amorphous In-Ga-Zn-O (In:Ga:Zn = 2:1:2), O atom (bonded to 1 In and 2 Zn; to 1 In and 3 Zn without the defect; 3.87 Å from the defect) at interstitial H (charge +1; as a hydroxyl; nearest metals Ga at 2.3 Å, Zn at 2.5 Å, In at 2.5 Å, Ga at 2.6 Å and Zn at 2.9 Å) by LAK on r²SCAN geometries (remark: such values missed their lab check; a learned potential made the glass; the sign means little, as η is near 1) -> quadrupole coupling C_Q of ¹⁷O -4.28 MHz
gas-phase dissociative ionization e⁻ + SiMe3(OH) → SiMe3 + OH⁺ + 2 e⁻ by B2GP-PLYP-D3(BJ)//ωB97X-D3(BJ) (remark: not checked against measurements) -> thermochemical threshold energy at 0 K 18.48 eV
PtSi(110) slab [Pnma], outer planes as cut: Pt2/Si/Si/Pt at depths of 0.0/0.6/1.0/1.5 Å, axes: 5.7 × 3.6 × 6.0 Å by rev-vdW-DF2 (remark: not checked against measurements) -> work function 5.13 eV; vs experiment: PtSi (Pnma): work function 5.4 eV (300 K)
Cu2 adsorbed on single-layer 1T-SnS2, unreacted with the surface by PBEsol (remark: the same calculation in r2SCAN+rVV10 missed its lab check; a much lower form may have been missed; the flat form isn't level) -> energy of the heaped or upright form less the flat-lying form 2.15 eV